Q: What does HSE06 ΔSCF on r2SCAN geometries give for a random atom in amorphous Ga-Zn mixed oxide with a molar Ga-to-Zn ratio of 2:1 (defectless) (remark: not checked against measurements; a learned potential made the glass)?
A: The shift in O 1s core-electron binding energy (ΔCEBE) from the O average of the film without defects, maximum of 64 sites is 0.77 eV, the site-to-site variation (1σ) in the O 1s core-level shift across 64 sites is 0.47 eV, the O 1s XPS binding energy shift from the oxygen average of the defect-free film, mean of the 30 sites coordinated to 2 Ga and 1 Zn is 0.01 eV, the O 1s XPS binding energy shift from the oxygen average of the defect-free film, mean of the 4 sites coordinated to 2 Ga and 2 Zn is 0.08 eV, the mean O 1s core-level binding-energy shift over the 18 sites bonded to 3 Ga (relative to the O mean in the defect-free film) is 0.45 eV and the O 1s XPS binding energy shift from the oxygen average of the defect-free film, mean of the 7 sites coordinated to 1 Ga and 2 Zn is -0.71 eV.

Task: estimate the HSE06 ΔSCF on r2SCAN geometries result for interstitial Ir in alpha-Al2O3 (space group R-3c) (charge +1, atom: O with 4 Al at 1.85 to 2.40 Å and 1 Ir at 2.01 Å, 2.0 Å from the defect) (remark: such values missed their lab check).
Answer: O 1s core-level shift relative to the perfect crystal 0.66 eV

Task: estimate the HSE06 ΔSCF on r2SCAN geometries result for a pair made of a lithium-on-gallium substitution and interstitial hydrogen in monoclinic gallium oxide (charge -1, on the Ga site with 4 O at 1.84 to 1.87 Å, atom: O with 1 H at 0.97 Å, 2 Ga at 1.99 Å and 1 Li at 2.05 Å, 1.0 Å from the defect) (remark: such values missed their lab check).
Answer: O 1s XPS chemical shift vs. the equivalent site in the defect-free crystal 1.22 eV and O 1s binding energy minus its site-averaged value in the defect-free lattice 0.98 eV

Q: What does HSE06 ΔSCF on r2SCAN geometries give for a pair made of a fluorine-on-oxygen substitution and a silicon-on-hafnium antisite defect in hafnium silicate (HfSiO4) (space group I4_1/amd, no. 141) (charge +1, atom: O with 2 Si at 1.67 to 1.70 Å and 1 Hf at 2.20 Å, 1.7 Å from the defect) (remark: such values missed their lab check)?
A: The O 1s core-level shift relative to the perfect crystal is 1.79 eV.

Q: What does PBEsol ΔSCF on HSE06 geometries give for an O atom (bonded to 2 Al at 1.77 to 1.87 Å and 1 In at 2.16 Å; 2.4 Å from the defect's centre; 0.6 Å into the amorphous Al2O3 from the interface) at an O vacancy (charge 0; 0.4 Å into the amorphous Al2O3 from the interface) in a stack of amorphous Al2O3 on amorphous In3GaZn2O8 (remark: atoms' shifts narrowly missed their lab check; one small model of the interface)?
A: The EB − ⟨EB⟩ for O 1s (average taken inside the amorphous Al2O3 without the defect) is -0.08 eV, the initial-state (IS) core-level shift ΔEIS of O 1s, with the mean binding energy inside the defect-free amorphous Al2O3 taken as zero is 0.70 eV and the O 1s CLS, screening part (ref. mean line inside defect-free a-Al2O3) is -0.78 eV.

Task: estimate the HSE06 ΔSCF on r2SCAN+rVV10 geometries result for an O atom (bonded to N, and to Zr of the surface) of intact adsorbed N2O on hydroxylated monoclinic ZrO2(-111), with 4.5 bridging OH per nm² (coverage 0.75 per nm²) (remark: not checked against measurements; less sure, as electrons probably drifted into a level that the hole pulls down).
Answer: chemical shift ΔEb of the oxygen 1s binding energy relative to oxygen bonded to nitrogen in N2O vapour -1.17 eV

Q: What does LAK ΔSCF on r2SCAN geometries give for an O atom (of a hydroxyl; neighbours Zn at 1.96 Å (which has 4 O), Zn at 2.06 Å (4 O), In at 2.24 Å (5 O); H at 0.979 Å; 0.98 Å from the defect) at interstitial H (charge -1; as a hydroxyl; nearest metals Zn at 2.2 Å, In at 2.3 Å, In at 2.4 Å, In at 2.6 Å and Zn at 2.7 Å) in amorphous In-Zn mixed oxide with a molar In-to-Zn ratio of 2:1 (remark: a learned potential made the glass; it may ionize in a larger cell; metals trap two of the electrons, and in HSE06 such forms are almost never as stable as charge +1; includes a lasting rearrangement of the glass; without the cell's charged background, about 0.2 eV higher per unit of positive charge)?
A: The O 1s chemical shift in binding energy, referenced to the average of all O sites in the defect-free film is 1.73 eV.

Q: What does PBEsol ΔSCF on HSE06 geometries give for an O atom (bonded to 1 Al at 1.76 Å and 2 In at 2.00 to 2.15 Å; 4.5 Å from the defect's centre; 2.0 Å into the amorphous InGaZnO4 from the interface) at an O vacancy with added 2 Cl (charge +2; 1.2 Å into the amorphous InGaZnO4 from the interface) in a stack of a-Al2O3-coated a-InGaZnO4 (remark: atoms' shifts narrowly missed their lab check; one small model of the interface; includes a wider rearrangement of the stack)?
A: The EB − ⟨EB⟩ for O 1s (average taken inside the amorphous InGaZnO4 without the defect) is -0.28 eV, the initial-state (IS) core-level shift ΔEIS of O 1s, with the mean binding energy inside the defect-free amorphous InGaZnO4 taken as zero is -0.77 eV and the O 1s CLS, screening part (ref. mean line inside defect-free a-InGaZnO4) is 0.49 eV.

Task: estimate the HSE06 ΔSCF on r2SCAN+rVV10 geometries result for an O atom (in HO2; bonded to H and O, and to Hf of the surface; donating an H bond to O) of reacted H2O2 (split into HO2 (on Hf) and H (on O)) on clean m-HfO2(001) (at a coverage of 0.95/nm²) (remark: not checked against measurements; the surface is metastable, as it has a lower form; other products may be lower; less sure, as electrons probably drifted into a level that the hole pulls down).
Answer: O 1s BE shift (ref. O bound to H and O in H2O2 gas) -1.67 eV

Task: estimate the HSE06 ΔSCF on r2SCAN geometries result for an O atom (neighbours Ga at 1.92 Å (which has 5 O), Ga at 1.95 Å (3 O), Zn at 2.04 Å (4 O), Ga at 2.14 Å (6 O); 2.47 Å from the defect) at an O vacancy holding two H (charge 0; as two H on metals; the missing O was bonded to 1 In, 1 Ga and 1 Zn; nearest metals Ga at 1.7 Å, Zn at 2.1 Å, In at 2.3 Å, Ga at 3.3 Å and Ga at 3.7 Å) in amorphous indium gallium zinc oxide with an atomic ratio of In:Ga:Zn = 1:4:1 (remark: not checked against measurements; a learned potential made the glass).
Answer: O 1s chemical shift in binding energy, referenced to the average of all O sites in the defect-free film 0.50 eV

Q: What does r2SCAN ΔSCF give for an O atom (neighbours Ga at 1.96 Å (which has 5 O), In at 2.15 Å (5 O), In at 2.21 Å (4 O), In at 2.31 Å (6 O); 2.65 Å from the defect) at an O vacancy holding one H (charge +1; as H on metal; the missing O was bonded to 2 In and 1 Ga; nearest metals Ga at 1.7 Å, In at 2.2 Å, In at 2.3 Å, In at 3.6 Å and In at 3.7 Å) in amorphous In-Ga mixed oxide with a molar In-to-Ga ratio of 1:1 (remark: not checked against measurements; a learned potential made the glass; without the cell's charged background, about 0.2 eV higher per unit of positive charge)?
A: The O 1s chemical shift in binding energy, referenced to the average of all O sites in the defect-free film is 0.90 eV.

Task: estimate the HSE06 ΔSCF result for an O atom (bonded to 3 Zn at 1.94 to 2.08 Å and 1 In at 2.21 Å; 4.9 Å from the defect's centre; 3.3 Å into the amorphous InGaZn4O7 from the interface) at an O vacancy with added N (charge +2; spin moment 1 μB; 0.6 Å into the amorphous HfO2 from the interface) in a stack of a-HfO2-coated a-InGaZn4O7 (remark: atoms' shifts narrowly missed their lab check; one small model of the interface; the mean of any spin-split line; includes a wider rearrangement of the stack).
Answer: EB − ⟨EB⟩ for O 1s (average taken inside the amorphous InGaZn4O7 without the defect) 0.34 eV

Task: estimate the r2SCAN ΔSCF result for an O atom (neighbours Zn at 2.18 Å (which has 5 O), In at 2.18 Å (5 O), In at 2.19 Å (6 O), In at 2.41 Å (5 O); 3.36 Å from the defect) at an O vacancy with one H 2.8 Å away (charge -1; as H on metal; the missing O was bonded to 3 In and 1 Ga; the metals nearest to the vacant site are Ga at 1.4 Å, In at 2.0 Å, In at 2.5 Å, In at 3.6 Å and Ga at 3.9 Å) in amorphous indium gallium zinc oxide with an atomic ratio of In:Ga:Zn = 3:1:1 (remark: not checked against measurements; a learned potential made the glass; metals trap two of the electrons, and in HSE06 such forms are almost never as stable as charge +1; without the cell's charged background, about 0.2 eV higher per unit of positive charge).
Answer: O 1s chemical shift in binding energy, referenced to the average of all O sites in the defect-free film -0.34 eV

Q: What does PBEsol ΔSCF on HSE06 geometries give for an O atom (bonded to 2 Si at 1.62 to 1.64 Å with an angle of 133°; 2.6 Å from the defect's centre; 1.5 Å into the amorphous SiO2 from the interface) at interstitial H (charge 0; spin moment 1 μB; 0.1 Å into the Si from the interface) in a stack of model 2 of the SiO2/Si(001) interface (remark: atoms' shifts narrowly missed their lab check; one small model of the interface; the mean of any spin-split line)?
A: The change in the same atom's O 1s binding energy on introducing the defect is 0.15 eV.

Q: What does PBEsol ΔSCF on HSE06 geometries give for an O atom (bonded to 1 Si at 1.59 Å and 1 Hf at 2.08 Å with an angle of 143°; 3.4 Å from the defect's centre; 1.0 Å into the amorphous HfO2 from the interface) at a Si dangling bond (backed by two Si and one O) with P in place of the Si (charge -2; 0.4 Å into the Si from the interface) in a stack of HfO2/Si(001) interface (remark: atoms' shifts narrowly missed their lab check; one small model of the interface; includes a wider rearrangement of the stack)?
A: The change in the same atom's O 1s binding energy on introducing the defect is -1.75 eV, the initial-state term of ΔEB(O 1s) relative to the same atom in the defect-free model is -1.65 eV and the final-state term of ΔEB(O 1s) relative to the same atom in the defect-free model is -0.10 eV.

Task: estimate the r2SCAN ΔSCF on HSE06 geometries result for an O atom (bonded to 1 H at 0.98 Å, 1 Ga at 1.85 Å and 1 Zn at 2.00 Å; bonded to the added H; 1.6 Å into the amorphous InGa3Zn2O8 from the interface) at a Ga vacancy with added H (charge 0; 1.5 Å into the amorphous InGa3Zn2O8 from the interface) in a stack of a-Al2O3-coated a-InGa3Zn2O8 (remark: atoms' shifts narrowly missed their lab check; one small model of the interface; includes a wider rearrangement of the stack; atoms move off their sites).
Answer: EB − ⟨EB⟩ for O 1s (average taken inside the amorphous InGa3Zn2O8 without the defect) 1.82 eV

Task: estimate the r2SCAN ΔSCF on HSE06 geometries result for an O atom (bonded to 1 Si at 1.75 Å and 2 Hf at 2.09 to 2.17 Å; 1.9 Å from the defect's centre; 1.2 Å into the amorphous HfSiO4 from the interface) at an O vacancy (charge +2; 2.8 Å into the amorphous HfSiO4 from the interface) in a stack of HfSiO4 on Si(001) (remark: atoms' shifts narrowly missed their lab check; one small model of the interface; a final state kept from drawing electrons into an empty level).
Answer: change in the same atom's O 1s binding energy on introducing the defect 1.71 eV

Q: What does LAK ΔSCF on r2SCAN geometries give for an O atom (neighbours Ga at 1.83 Å (which has 4 O), Zn at 2.04 Å (4 O), Zn at 2.08 Å (4 O), Zn at 2.23 Å (5 O); 3.88 Å from the defect) at an O vacancy (charge +2; the missing O was bonded to 4 Zn; nearest metals Zn at 1.6 Å, Zn at 1.9 Å, Zn at 2.2 Å, Zn at 2.5 Å and Zn at 3.1 Å) in amorphous Ga-Zn mixed oxide with a molar Ga-to-Zn ratio of 1:5 (remark: not checked against measurements; a learned potential made the glass; includes a lasting rearrangement of the glass; without the cell's charged background, about 0.2 eV higher per unit of positive charge)?
A: The O 1s chemical shift in binding energy, referenced to the average of all O sites in the defect-free film is -0.11 eV.

Task: estimate the HSE06 ΔSCF result for an O atom (bonded to 1 H at 0.98 Å and 2 Hf at 2.09 to 2.31 Å; bonded to the added H; 4.1 Å into the amorphous HfO2 from the interface) at an O vacancy with added 2 H (charge +4; 5.3 Å into the amorphous HfO2 from the interface) in a stack of a-HfO2-coated a-InGaZnO4 (remark: atoms' shifts narrowly missed their lab check; one small model of the interface; includes a wider rearrangement of the stack; the passivant doesn't stay bonded at the defect).
Answer: change in the same atom's O 1s binding energy on introducing the defect 2.33 eV